Calculated properties

HSE06-D3(BJ)//r2SCAN+rVV10 gives the reaction SiCl4 → SiCl3* + Cl* on bare Si0.5Ge0.5(100) slab whose surface dimers are buckled with p(2×2) periodicity (1.22 nm² cell) (remark: r2SCAN+rVV10 missed its lab check on barriers; a lower path may exist; one random arrangement of the alloy; the saddle covers only part of the step) a barrier height measured from the adsorbed state of 0.44 eV and an apparent activation energy relative to the separated reactants of -0.22 eV. RPBE//r2SCAN+rVV10 gives the reaction NH3(g) → NH2* + H* (dissociative adsorption; NH2 goes to the Ga atom and H to the N atom) at two bonded surface atoms (bare Ga and bare N) on bare GaN(10-10) (1.32 nm² cell) (remark: r2SCAN+rVV10 missed its lab check on barriers) a ΔE‡ (from the adsorbed state) of 0.81 eV and a TS energy vs. separated reactants of -0.24 eV. rev-vdW-DF2//r2SCAN+rVV10 gives the reaction O-Sn(NMe2)3* + OH → O-Sn(NMe2)2(OH)* + NMe2 (ligand's substitution by a radical; following O-H* + Sn(NMe2)4 → O-Sn(NMe2)3* + HNMe2; the grafted Sn is bonded to one O of the surface) on α-cristobalite SiO2(101) with 4.9 single silanols per nm² (1.63 nm² cell) (remark: not checked against measurements; an electron probably moves on adsorption; the saddle may be that of another motion; the surface has already gained unpaired spins) a ΔE‡ (from the adsorbed state) of 0.33 eV and an overall energy barrier including desorption (largest rise from any state to a later one) of 0.77 eV. r2SCAN+rVV10 gives the reaction N-AlMe2* + H → N-AlMe(CH2)* + H2 (hydrogen abstraction by a radical; following N-H* + AlMe3 → N-AlMe2* + CH4; the grafted Al is bonded to one N and one NH2 of the surface) on AlN(10-10) with NH2 and H coadsorbed on all surface Al and N sites, respectively (one per site) (0.93 nm² cell) (remark: not checked against measurements) an intrinsic activation energy (adsorbed state to transition state) of 0.10 eV, an energy of the transition state with respect to the infinitely separated reactants of 0.03 eV, a reverse activation barrier Ea,r with respect to the adsorbed products of 0.43 eV and an overall energy barrier including desorption (largest rise from any state to a subsequent one) of 0.10 eV.